First-principles data

Calculations on an O atom (neighbours In at 2.10 Å (which has 4 O), In at 2.10 Å (5 O), Zn at 2.12 Å (4 O), In at 2.18 Å (5 O); 2.77 Å from the defect) at an O vacancy (charge +1; the missing O was bonded to 4 In; nearest metals In at 1.9 Å, In at 2.1 Å, In at 2.1 Å, In at 2.5 Å and Zn at 3.2 Å) in amorphous 5:1:3 indium-gallium-zinc oxide with LAK on r2SCAN geometries (remark: not checked against measurements; a learned potential made the glass; the structure isn't a minimum in HSE06; it may ionize in a larger cell; this form is never the stable one in HSE06) yield an isotropic ¹⁷O hyperfine coupling of -63.8 MHz, a principal ¹⁷O hyperfine value (smallest in size) of -54.4 MHz, a principal ¹⁷O hyperfine value (middle in size) of -54.5 MHz and a principal ¹⁷O hyperfine value (largest in size) of -82.6 MHz. With HSE06 on r2SCAN geometries, we obtain for an O atom (neighbours Zn at 1.95 Å (which has 3 O), Zn at 1.98 Å (4 O), Zn at 1.99 Å (4 O), In at 2.24 Å (6 O); 3.02 Å from the defect) at an O vacancy (charge +1; the missing O was bonded to 1 In and 2 Zn; nearest metals Zn at 1.6 Å, Zn at 1.7 Å, Zn at 2.7 Å, In at 3.0 Å and In at 3.1 Å) in amorphous 1:1:4 indium-gallium-zinc oxide (remark: not checked against measurements; a learned potential made the glass; it may ionize in a larger cell; this form is never the stable one in HSE06) an isotropic ¹⁷O hyperfine coupling of -77.1 MHz, a principal ¹⁷O hyperfine value (smallest in size) of -65.7 MHz, a principal ¹⁷O hyperfine value (middle in size) of -65.8 MHz and a principal ¹⁷O hyperfine value (largest in size) of -99.7 MHz. Calculations on an O atom (neighbours Ga at 1.85 Å (which has 4 O), Ga at 1.85 Å (3 O), In at 2.19 Å (4 O); 2.29 Å from the defect) at an O vacancy holding one H (charge 0; as H on metal; the missing O was bonded to 2 In, 1 Ga and 1 Zn; nearest metals In at 1.9 Å, Zn at 2.0 Å, Ga at 2.6 Å, In at 2.6 Å and Zn at 3.0 Å) in amorphous 1:3:6 indium-gallium-zinc oxide with r2SCAN meta-GGA (remark: not checked against measurements; a learned potential made the glass; this form is never the stable one in HSE06) yield an isotropic ¹⁷O hyperfine coupling of -42.0 MHz, a principal ¹⁷O hyperfine value (smallest in size) of -32.8 MHz, a principal ¹⁷O hyperfine value (middle in size) of -33.1 MHz and a principal ¹⁷O hyperfine value (largest in size) of -60.1 MHz. With r2SCAN meta-GGA, we obtain for an O atom (neighbours Ga at 1.91 Å (which has 5 O), In at 2.10 Å (4 O), In at 2.22 Å (6 O), In at 2.31 Å (6 O); 3.32 Å from the defect) at an O vacancy (charge +1; the missing O was bonded to 1 In and 2 Ga; nearest metals Ga at 1.7 Å, In at 1.9 Å, Ga at 2.6 Å, Ga at 3.3 Å and In at 3.4 Å) in a-In-Ga-O (cation ratio In:Ga = 1:1) (remark: not checked against measurements; a learned potential made the glass; this form is never the stable one in HSE06) an isotropic ¹⁷O hyperfine coupling of -23.0 MHz, a principal ¹⁷O hyperfine value (smallest in size) of -12.5 MHz, a principal ¹⁷O hyperfine value (middle in size) of -12.6 MHz and a principal ¹⁷O hyperfine value (largest in size) of -43.8 MHz. Calculations on an O atom (neighbours Ga at 1.86 Å (which has 4 O), In at 2.13 Å (4 O), In at 2.24 Å (6 O); 2.14 Å from the defect) at an O vacancy holding one H (charge 0; as H on metal; the missing O was bonded to 1 In, 1 Ga and 2 Zn; nearest metals Ga at 1.6 Å, Zn at 1.9 Å, In at 2.6 Å, Zn at 2.6 Å and Zn at 3.6 Å) in amorphous 1:3:2 indium-gallium-zinc oxide with r2SCAN meta-GGA (remark: not checked against measurements; a learned potential made the glass; it may ionize in a larger cell; this form is never the stable one in HSE06) yield an isotropic ¹⁷O hyperfine coupling of -66.0 MHz, a principal ¹⁷O hyperfine value (smallest in size) of -48.0 MHz, a principal ¹⁷O hyperfine value (middle in size) of -49.0 MHz and a principal ¹⁷O hyperfine value (largest in size) of -101 MHz. Calculations on an O atom (neighbours Ga at 1.81 Å (which has 4 O), Zn at 2.03 Å (4 O), In at 2.13 Å (4 O), Zn at 2.37 Å (4 O); 3.45 Å from the defect) at an O vacancy (charge +1; the missing O was bonded to 2 In and 1 Zn; nearest metals In at 2.1 Å, In at 2.3 Å, Zn at 2.3 Å, In at 3.0 Å and In at 3.2 Å) in amorphous 2:1:3 indium-gallium-zinc oxide with HSE06 on r2SCAN geometries (remark: not checked against measurements; a learned potential made the glass; this form is never the stable one in HSE06) yield an isotropic ¹⁷O hyperfine coupling of -50.6 MHz, a principal ¹⁷O hyperfine value (smallest in size) of -41.3 MHz, a principal ¹⁷O hyperfine value (middle in size) of -41.4 MHz and a principal ¹⁷O hyperfine value (largest in size) of -69.1 MHz. Calculations on an O atom (neighbours Ga at 1.79 Å (which has 3 O), Zn at 1.96 Å (4 O), Zn at 2.00 Å (4 O); 2.65 Å from the defect) at an O vacancy (charge +1; the missing O was bonded to 2 Ga and 1 Zn; nearest metals Ga at 1.6 Å, Ga at 2.0 Å, Zn at 2.3 Å, Zn at 3.5 Å and Ga at 3.6 Å) in amorphous 1:1:2 indium-gallium-zinc oxide with LAK on r2SCAN geometries (remark: not checked against measurements; a learned potential made the glass; this form is never the stable one in HSE06) yield an isotropic ¹⁷O hyperfine coupling of -37.4 MHz, a principal ¹⁷O hyperfine value (smallest in size) of -24.0 MHz, a principal ¹⁷O hyperfine value (middle in size) of -24.6 MHz and a principal ¹⁷O hyperfine value (largest in size) of -63.5 MHz. With LAK on r2SCAN geometries, we obtain for an O atom (neighbours Ga at 1.82 Å (which has 3 O), Ga at 1.90 Å (4 O), Ga at 1.96 Å (5 O); 2.89 Å from the defect) at an O vacancy (charge +1; the missing O was bonded to 2 Ga and 1 Zn; nearest metals Ga at 1.9 Å, Zn at 2.0 Å, Ga at 2.2 Å, Ga at 3.2 Å and Ga at 3.5 Å) in a-Ga-Zn-O (cation ratio Ga:Zn = 2:1) (remark: not checked against measurements; a learned potential made the glass; this form is never the stable one in HSE06) an isotropic ¹⁷O hyperfine coupling of -71.0 MHz, a principal ¹⁷O hyperfine value (smallest in size) of -56.0 MHz, a principal ¹⁷O hyperfine value (middle in size) of -57.0 MHz and a principal ¹⁷O hyperfine value (largest in size) of -101 MHz. Calculations on an O atom (neighbours Ga at 1.84 Å (which has 3 O), Ga at 1.86 Å (4 O), Zn at 2.14 Å (4 O); 1.97 Å from the defect) at an O vacancy (charge +1; the missing O was bonded to 2 Ga and 1 Zn; nearest metals Ga at 1.5 Å, Ga at 2.0 Å, Zn at 2.1 Å, Ga at 3.3 Å and Ga at 3.4 Å) in amorphous Ga-Zn oxide (Ga:Zn = 1:1) with r2SCAN meta-GGA (remark: not checked against measurements; a learned potential made the glass; this form is never the stable one in HSE06) yield an isotropic ¹⁷O hyperfine coupling of -30.8 MHz, a principal ¹⁷O hyperfine value (smallest in size) of -19.4 MHz, a principal ¹⁷O hyperfine value (middle in size) of -19.8 MHz and a principal ¹⁷O hyperfine value (largest in size) of -53.2 MHz. Calculations on an O atom (neighbours Zn at 1.96 Å (which has 4 O), Zn at 2.00 Å (5 O), In at 2.19 Å (6 O), In at 2.31 Å (6 O); H at 2.23 Å; 2.23 Å from the defect) at interstitial H (charge 0; as H on metal; nearest metals Zn at 1.7 Å, In at 2.1 Å, In at 2.5 Å, Zn at 2.9 Å and Zn at 3.0 Å) in amorphous In-Zn oxide (In:Zn = 1:2) with r2SCAN meta-GGA (remark: a learned potential made the glass; the structure isn't a minimum in HSE06; this form is never the stable one in HSE06) yield an isotropic ¹⁷O hyperfine coupling of -43.0 MHz, a principal ¹⁷O hyperfine value (smallest in size) of -17.0 MHz, a principal ¹⁷O hyperfine value (middle in size) of -18.0 MHz and a principal ¹⁷O hyperfine value (largest in size) of -95.0 MHz. With LAK on r2SCAN geometries, we obtain for an O atom (neighbours In at 2.14 Å (which has 5 O), In at 2.23 Å (6 O), In at 2.27 Å (6 O), In at 2.34 Å (4 O); 4.75 Å from the defect) at an O vacancy holding one H (charge 0; as H on metal; the missing O was bonded to 3 In and 1 Zn; nearest metals Zn at 2.1 Å, In at 2.1 Å, In at 2.2 Å, In at 2.4 Å and In at 3.4 Å) in amorphous In-Zn oxide (In:Zn = 5:1) (remark: not checked against measurements; a learned potential made the glass; it may ionize in a larger cell; this form is never the stable one in HSE06) an isotropic ¹⁷O hyperfine coupling of -57.2 MHz, a principal ¹⁷O hyperfine value (smallest in size) of -47.7 MHz, a principal ¹⁷O hyperfine value (middle in size) of -47.8 MHz and a principal ¹⁷O hyperfine value (largest in size) of -76.2 MHz. With HSE06 on r2SCAN geometries, we obtain for an O atom (neighbours Ga at 1.83 Å (which has 4 O), Ga at 1.93 Å (5 O), Ga at 1.96 Å (4 O); 1.99 Å from the defect) at an O vacancy (charge +1; the missing O was bonded to 3 Ga; nearest metals Ga at 1.6 Å, Ga at 1.9 Å, Ga at 2.3 Å, Ga at 3.0 Å and Ga at 3.7 Å) in Ga₂O₃ in the amorphous state (remark: not checked against measurements; a learned potential made the glass; this form is never the stable one in HSE06) an isotropic ¹⁷O hyperfine coupling of -66.0 MHz, a principal ¹⁷O hyperfine value (smallest in size) of -56.2 MHz, a principal ¹⁷O hyperfine value (middle in size) of -56.6 MHz and a principal ¹⁷O hyperfine value (largest in size) of -85.1 MHz. With HSE06 on r2SCAN geometries, we obtain for an O atom (neighbours In at 2.11 Å (which has 5 O), In at 2.11 Å (4 O), In at 2.16 Å (6 O); 2.92 Å from the defect) at an O vacancy (charge +1; the missing O was bonded to 2 In and 1 Ga; nearest metals In at 1.8 Å, In at 2.1 Å, Ga at 2.3 Å, In at 3.0 Å and Ga at 3.4 Å) in amorphous 3:2:1 indium-gallium-zinc oxide (remark: not checked against measurements; a learned potential made the glass; it may ionize in a larger cell; this form is never the stable one in HSE06) an isotropic ¹⁷O hyperfine coupling of -50.4 MHz, a principal ¹⁷O hyperfine value (smallest in size) of -37.3 MHz, a principal ¹⁷O hyperfine value (middle in size) of -37.4 MHz and a principal ¹⁷O hyperfine value (largest in size) of -76.6 MHz. With HSE06 on r2SCAN geometries, we obtain for an O atom (neighbours Ga at 1.83 Å (which has 4 O), Ga at 1.85 Å (3 O), Zn at 2.04 Å (4 O); 2.93 Å from the defect) at an O vacancy (charge +1; the missing O was bonded to 1 In and 2 Ga; nearest metals Ga at 1.8 Å, Ga at 2.3 Å, In at 3.3 Å, In at 3.3 Å and Ga at 3.5 Å) in amorphous 1:2:1 indium-gallium-zinc oxide (remark: not checked against measurements; a learned potential made the glass; this form is never the stable one in HSE06) an isotropic ¹⁷O hyperfine coupling of -42.5 MHz, a principal ¹⁷O hyperfine value (smallest in size) of -32.0 MHz, a principal ¹⁷O hyperfine value (middle in size) of -32.6 MHz and a principal ¹⁷O hyperfine value (largest in size) of -62.9 MHz. Calculations on an O atom (neighbours Ga at 1.96 Å (which has 4 O), Ga at 2.01 Å (5 O), In at 2.14 Å (6 O), In at 2.48 Å (6 O); 2.43 Å from the defect) at an O vacancy (charge +1; the missing O was bonded to 3 Ga; nearest metals Ga at 1.6 Å, Ga at 1.9 Å, Ga at 2.2 Å, In at 3.2 Å and Ga at 3.7 Å) in a-In-Ga-O (cation ratio In:Ga = 1:2) with r2SCAN meta-GGA (remark: not checked against measurements; a learned potential made the glass; this form is never the stable one in HSE06) yield an isotropic ¹⁷O hyperfine coupling of -58.7 MHz, a principal ¹⁷O hyperfine value (smallest in size) of -51.1 MHz, a principal ¹⁷O hyperfine value (middle in size) of -51.3 MHz and a principal ¹⁷O hyperfine value (largest in size) of -73.7 MHz. With LAK on r2SCAN geometries, we obtain for an O atom (neighbours In at 2.23 Å (which has 6 O), In at 2.36 Å (6 O), Zn at 2.38 Å (5 O), In at 2.39 Å (4 O), In at 2.40 Å (6 O); 2.5 Å from the defect) at an O vacancy (charge +1; the missing O was bonded to 2 In and 2 Zn; nearest metals In at 1.7 Å, In at 2.1 Å, Zn at 2.4 Å, Zn at 2.7 Å and Zn at 2.9 Å) in amorphous 5:1:6 indium-gallium-zinc oxide (remark: not checked against measurements; a learned potential made the glass; it may ionize in a larger cell; this form is never the stable one in HSE06) an isotropic ¹⁷O hyperfine coupling of -48.5 MHz, a principal ¹⁷O hyperfine value (smallest in size) of -36.8 MHz, a principal ¹⁷O hyperfine value (middle in size) of -37.2 MHz and a principal ¹⁷O hyperfine value (largest in size) of -71.4 MHz. With LAK on r2SCAN geometries, we obtain for an O atom (neighbours Ga at 1.84 Å (which has 3 O), Ga at 1.91 Å (4 O), In at 2.27 Å (6 O); 2.16 Å from the defect) at an O vacancy (charge +1; the missing O was bonded to 1 In and 2 Ga; nearest metals Ga at 1.7 Å, Ga at 2.2 Å, In at 2.2 Å, In at 3.2 Å and Ga at 3.2 Å) in a-In-Ga-O (cation ratio In:Ga = 3:1) (remark: not checked against measurements; a learned potential made the glass; this form is never the stable one in HSE06) an isotropic ¹⁷O hyperfine coupling of -57.0 MHz, a principal ¹⁷O hyperfine value (smallest in size) of -44.1 MHz, a principal ¹⁷O hyperfine value (middle in size) of -44.7 MHz and a principal ¹⁷O hyperfine value (largest in size) of -82.2 MHz. With LAK on r2SCAN geometries, we obtain for an O atom (neighbours Zn at 1.88 Å (which has 3 O), Zn at 1.92 Å (4 O), In at 2.08 Å (6 O); 2.48 Å from the defect) with the most spin in its sphere at interstitial H (charge 0; as H on metal; nearest metals Zn at 1.6 Å, In at 2.1 Å, Zn at 3.2 Å, In at 3.5 Å and Ga at 3.6 Å) in low-density amorphous InGaZnO₄ (4.75 g/cm³) (remark: a learned potential made the glass; the structure isn't a minimum in HSE06; this form is never the stable one in HSE06) an isotropic ¹⁷O hyperfine coupling of -44.0 MHz, a principal ¹⁷O hyperfine value (smallest in size) of -13.0 MHz, a principal ¹⁷O hyperfine value (middle in size) of -14.0 MHz and a principal ¹⁷O hyperfine value (largest in size) of -105 MHz. Calculations on an O atom (neighbours In at 2.14 Å (which has 3 O), In at 2.17 Å (6 O), In at 2.18 Å (5 O), In at 2.41 Å (6 O); 2.83 Å from the defect) at an O vacancy holding one H (charge 0; as H on metal; the missing O was bonded to 2 In and 2 Ga; nearest metals Ga at 1.9 Å, Ga at 2.1 Å, In at 2.2 Å, In at 2.6 Å and Ga at 3.4 Å) in a-In-Ga-O (cation ratio In:Ga = 2:1) with LAK on r2SCAN geometries (remark: not checked against measurements; a learned potential made the glass; it may ionize in a larger cell; this form is never the stable one in HSE06) yield an isotropic ¹⁷O hyperfine coupling of -86.0 MHz, a principal ¹⁷O hyperfine value (smallest in size) of -72.0 MHz, a principal ¹⁷O hyperfine value (middle in size) of -72.0 MHz and a principal ¹⁷O hyperfine value (largest in size) of -113 MHz. Calculations on an O atom (neighbours Ga at 1.89 Å (which has 4 O), Ga at 1.98 Å (4 O), In at 2.15 Å (5 O), In at 2.39 Å (6 O); 2.85 Å from the defect) at an O vacancy (charge +1; the missing O was bonded to 1 In, 2 Ga and 1 Zn; nearest metals Ga at 1.8 Å, In at 2.3 Å, Zn at 2.7 Å, Ga at 2.8 Å and Zn at 3.2 Å) in amorphous 1:4:1 indium-gallium-zinc oxide with LAK on r2SCAN geometries (remark: not checked against measurements; a learned potential made the glass; this form is never the stable one in HSE06) yield an isotropic ¹⁷O hyperfine coupling of -91.0 MHz, a principal ¹⁷O hyperfine value (smallest in size) of -79.0 MHz, a principal ¹⁷O hyperfine value (middle in size) of -79.0 MHz and a principal ¹⁷O hyperfine value (largest in size) of -116 MHz. With r2SCAN meta-GGA, we obtain for an O atom (neighbours Ga at 1.83 Å (which has 4 O), Ga at 1.84 Å (5 O), Zn at 1.96 Å (4 O); 2.4 Å from the defect) at interstitial H (charge 0; as H on metal; nearest metals Zn at 1.9 Å, Ga at 2.2 Å, Ga at 2.8 Å, Ga at 2.9 Å and Ga at 3.0 Å) in a-Ga-Zn-O (cation ratio Ga:Zn = 5:1) (remark: a learned potential made the glass; this form is never the stable one in HSE06) an isotropic ¹⁷O hyperfine coupling of -15.4 MHz, a principal ¹⁷O hyperfine value (smallest in size) of -2.5 MHz, a principal ¹⁷O hyperfine value (middle in size) of -2.8 MHz and a principal ¹⁷O hyperfine value (largest in size) of -41.1 MHz. With r2SCAN meta-GGA, we obtain for an O atom (neighbours Ga at 1.87 Å (which has 3 O), Ga at 1.97 Å (5 O), Zn at 2.06 Å (4 O), Zn at 2.35 Å (4 O); 2.5 Å from the defect) at an O vacancy (charge +1; the missing O was bonded to 2 Ga and 1 Zn; nearest metals Ga at 1.6 Å, Zn at 2.2 Å, Ga at 2.7 Å, Zn at 2.9 Å and Ga at 3.4 Å) in amorphous 2:1:2 indium-gallium-zinc oxide (remark: not checked against measurements; a learned potential made the glass; this form is never the stable one in HSE06) an isotropic ¹⁷O hyperfine coupling of -45.7 MHz, a principal ¹⁷O hyperfine value (smallest in size) of -36.5 MHz, a principal ¹⁷O hyperfine value (middle in size) of -36.8 MHz and a principal ¹⁷O hyperfine value (largest in size) of -63.7 MHz. With r2SCAN meta-GGA, we obtain for an O atom (neighbours Ga at 1.80 Å (which has 4 O), Zn at 1.89 Å (3 O), Zn at 2.05 Å (4 O); 2.66 Å from the defect) at an O vacancy holding two H (charge +1; as two H on metals; the missing O was bonded to 2 In, 1 Ga and 1 Zn; nearest metals In at 2.1 Å, In at 2.1 Å, Ga at 2.3 Å, Zn at 2.8 Å and Ga at 3.3 Å) in amorphous 3:1:2 indium-gallium-zinc oxide (remark: a learned potential made the glass; this form is never the stable one in HSE06) an isotropic ¹⁷O hyperfine coupling of -19.4 MHz, a principal ¹⁷O hyperfine value (smallest in size) of -1.6 MHz, a principal ¹⁷O hyperfine value (middle in size) of -1.7 MHz and a principal ¹⁷O hyperfine value (largest in size) of -54.9 MHz. Calculations on an O atom (neighbours In at 2.10 Å (which has 4 O), In at 2.24 Å (6 O), In at 2.42 Å (6 O), In at 2.50 Å (6 O); 3.35 Å from the defect) at an O vacancy (charge +1; the missing O was bonded to 4 In; nearest metals In at 2.1 Å, In at 2.2 Å, In at 2.6 Å, In at 2.6 Å and In at 3.7 Å) in amorphous 3:1:1 indium-gallium-zinc oxide with LAK on r2SCAN geometries (remark: not checked against measurements; a learned potential made the glass; it may ionize in a larger cell; this form is never the stable one in HSE06) yield an isotropic ¹⁷O hyperfine coupling of -39.9 MHz, a principal ¹⁷O hyperfine value (smallest in size) of -30.4 MHz, a principal ¹⁷O hyperfine value (middle in size) of -30.6 MHz and a principal ¹⁷O hyperfine value (largest in size) of -58.8 MHz.